First-principles data

| Formula | Space group | System | Method | Remark | Result |
|---|---|---|---|---|---|
| CuAg | P4/mmm, no. 123 | uniaxially strained by -2.25% along [110] | EAM (force field) | - | strain energy 1.355 meV/atom; axial stress under uniaxial loading (tensile positive) -1.250 GPa |
| PtNi6Ge4 | P3m1, no. 156 | under +4.5% shear between [11-20] and [0001] | PET-OMat-S (machine-learned potential) | - | strain energy 2.217 meV/atom; shearing stress 1.226 GPa |
| Ni4Co3Fe | Immm, no. 71 | +1.6% biaxial strain parallel to (100), zero out-of-plane strain | EAM (force field) | - | strain energy 6.239 meV/atom; mean in-plane stress σ∥ (positive = tensile) 5.312 GPa |
| SrHOF | P6_3mc, no. 186 | under +3% shear between [1-100] and [11-20] | PET-OMat-S (machine-learned potential) | - | strain energy 0.777 meV/atom; shearing stress 0.625 GPa |
| Ga5AsSb4 | I-4 | +1.5% biaxial strain in the (110) plane, other dimensions held | MACE-MPA-0 (machine-learned potential) | - | strain energy 4.453 meV/atom; mean in-plane stress σ∥ (positive = tensile) 1.614 GPa |
| ScLu3Ge4 | Cm, no. 8 | -1% (010) biaxial strain | r²SCAN | - | strain energy 2.680 meV/atom; mean in-plane stress σ∥ (positive = tensile) -2.078 GPa |
| Al3PtTi2 | P6_3/mmc, no. 194 | +3% biaxial strain parallel to (0001), zero out-of-plane strain | EAM (force field) | doubtful: it relaxed to a cell whose proportions differ from the given one's by over 8% | strain energy 18.24 meV/atom; mean in-plane stress σ∥ (positive = tensile) 5.645 GPa |
| Cr3Se4 | P-1, no. 2 | +1.5% (001) biaxial strain | PET-OMat-S (machine-learned potential) | doubtful | strain energy 2.915 meV/atom; mean in-plane stress σ∥ (positive = tensile) 1.532 GPa |
| quartz-type GeO2 | - | uniaxially strained by -1% along [0001] | AM05 | - | strain energy 0.389 meV/atom; axial stress under uniaxial loading (tensile positive) -0.956 GPa |
| YTa7O19 | P-6c2 | +0.5% biaxial strain in the (0001) plane | GGA-PBEsol | - | strain energy 0.849 meV/atom; mean in-plane stress σ∥ (positive = tensile) 2.193 GPa |
| K3TeO3F3 | R3, no. 146 | -1.5% (0001) biaxial strain | SevenNet-l3i5+D3(BJ) (machine-learned potential) | - | strain energy 1.579 meV/atom; mean in-plane stress σ∥ (positive = tensile) -0.980 GPa |
| Al4SiC4 | P6_3mc, no. 186 | uniaxially strained by +2% along [0001] | r²SCAN | - | strain energy 5.270 meV/atom; axial stress under uniaxial loading (tensile positive) 7.477 GPa |
| zircon VScO4 | - | +3% (110) biaxial strain | GGA-PBEsol | - | strain energy 13.09 meV/atom; mean in-plane stress σ∥ (positive = tensile) 5.977 GPa |
| Pd3S | Cmcm, no. 63 | +1% (010) biaxial strain | MACE-MPA-0 (machine-learned potential) | - | strain energy 1.322 meV/atom; mean in-plane stress σ∥ (positive = tensile) 1.297 GPa |
| InGeP | P3m1 | +1.5% biaxial strain in the (0001) plane | GGA-PBEsol | - | strain energy 4.417 meV/atom; mean in-plane stress σ∥ (positive = tensile) 1.983 GPa |
| LiNbO3-type ZnGeO3 | R3c, no. 161 | -1.6% (11-20) biaxial strain | PET-OMat-S (machine-learned potential) | - | strain energy 5.264 meV/atom; mean in-plane stress σ∥ (positive = tensile) -5.550 GPa |
| Ti5In4Ga | P4/mmm | +3% uniaxial strain along [110], other dimensions held | GGA-PBEsol | doubtful | strain energy 7.791 meV/atom |
| Mo3Al2C | P4132 | +3% biaxial strain in the (110) plane, other dimensions held | PET-MAD-S 1.6 (machine-learned potential) | - | strain energy 38.23 meV/atom; mean in-plane stress σ∥ (positive = tensile) 14.26 GPa |
| RhPtCa2Si2 | P2_1/m, no. 11 | +1.5% (001) biaxial strain | PET-OMat-S (machine-learned potential) | - | strain energy 3.246 meV/atom; mean in-plane stress σ∥ (positive = tensile) 1.654 GPa |
| AlCu4Co2 | C2/m, no. 12 | -3% biaxial strain parallel to (001), zero out-of-plane strain | EAM (force field) | doubtful: it relaxed to a cell whose proportions differ from the given one's by over 8% | strain energy 16.14 meV/atom; mean in-plane stress σ∥ (positive = tensile) -7.728 GPa |
| BaCaPb | Pnma | -1% biaxial strain in the (100) plane | GGA-PBEsol | - | strain energy 1.466 meV/atom; mean in-plane stress σ∥ (positive = tensile) -0.568 GPa |
| Bi2O2Se | I4/mmm, no. 139 | under +1.5% shear between [001] and [100] | r²SCAN | - | strain energy 0.114 meV/atom; shearing stress 0.131 GPa |
| Ag2BaGeS3Se | P2_1, no. 4 | -1% (100) biaxial strain | GGA-PBEsol | - | strain energy 0.961 meV/atom; mean in-plane stress σ∥ (positive = tensile) -0.599 GPa |
| Ti3Sr2BaO9 | P4/mmm, no. 123 | +1% (100) biaxial strain | r²SCAN | - | strain energy 2.493 meV/atom; mean in-plane stress σ∥ (positive = tensile) 3.539 GPa |
| Fe5Ge2 | Ibam, no. 72 | +2% (001) biaxial strain | SevenNet-0 (machine-learned potential) | - | strain energy 4.575 meV/atom; mean in-plane stress σ∥ (positive = tensile) 2.885 GPa |
| AlGaCu2O4 | P-3m1, no. 164 | +1.6% biaxial strain parallel to (0001), zero out-of-plane strain | revTPSS | - | strain energy 4.571 meV/atom; mean in-plane stress σ∥ (positive = tensile) 5.216 GPa |
| TiNi2Si6 | P-3m1 | -2% biaxial strain in the (0001) plane | r²SCAN | doubtful | strain energy 12.25 meV/atom |
| GaBP2 | P3m1, no. 156 | -1.6% (11-20) biaxial strain | GGA-PBEsol | - | strain energy 6.158 meV/atom; mean in-plane stress σ∥ (positive = tensile) -4.143 GPa |
| AgAu8 | I4/mmm, no. 139 | uniaxially strained by -0.5% along [110] | EAM (force field) | - | strain energy 0.096 meV/atom; axial stress under uniaxial loading (tensile positive) -0.347 GPa |
| alpha-B | R-3m, no. 166 | +2.4% (11-20) biaxial strain | PET-OMAD-S (machine-learned potential) | - | strain energy 12.95 meV/atom; mean in-plane stress σ∥ (positive = tensile) 11.51 GPa |
| ZnCd2PbSe4 | Cm, no. 8 | +0.8% (010) biaxial strain | r²SCAN | - | strain energy 0.693 meV/atom; mean in-plane stress σ∥ (positive = tensile) 0.553 GPa |
| zircon-type VLuO4 | I4_1/amd, no. 141 | uniaxially strained by +0.5% along [110] | r²SCAN | - | strain energy 0.043 meV/atom; axial stress under uniaxial loading (tensile positive) 0.359 GPa |